At the r2SCAN on a learned potential's paths level, magnesium vacancy diffusion in MgGa$_2$SnN$_4$ in I$\bar{4}$2m (ion charge: 2, path: the easiest that leads in all three directions) shows an activation energy for migration in all three dimensions of 7.66 eV.
At the r2SCAN on a learned potential's paths level, Ga migration by the vacancy mechanism in Ga7BN8 in Cm (charge: 3, path: the easiest that leads in all three directions) shows an activation energy for migration in all three dimensions of 2.34 eV.
According to r2SCAN on a learned potential's paths, lead vacancy diffusion in Pb$_4$Zr$_3$TiO$_{12}$ in I4mm (ion charge: 2, path: the easiest that leads in all three directions) has an activation energy for migration in all three dimensions of 3.60 eV.
At the r2SCAN+U on a learned potential's paths level, oxygen vacancy diffusion in Ba$_4$Mn$_3$O$_{10}$ in Cmce (ion charge: -2, path: the easiest that leads in all three directions) shows an activation energy for migration in all three dimensions of 2.60 eV.
According to r2SCAN on a learned potential's paths, lithium vacancy diffusion in beta-Li$_3$TaO$_4$ in C2/c (ion charge: 1, path: the easiest that leads in all three directions) has an activation energy for migration in all three dimensions of 0.50 eV.
At the r2SCAN on a learned potential's paths level, platinum hopping between interstitial positions in YPt$_2$B in P6$_2$22 (path: the easiest that leads in all three directions) shows an activation energy for migration in all three dimensions of 0.37 eV.
According to r2SCAN+rVV10 on a learned potential's paths, cesium vacancy diffusion in Cs$_{10}$PdP$_4$S$_{16}$ in P4$_2$/mmc (ion charge: 1, path: the easiest that leads in all three directions) has an activation energy for migration in all three dimensions of 0.68 eV.
According to r2SCAN on a learned potential's paths, palladium hopping between interstitial positions in CaPd$_2$Si$_2$ in I4/mmm (path: the easiest that leads in all three directions) has an activation energy for migration in all three dimensions of 1.49 eV.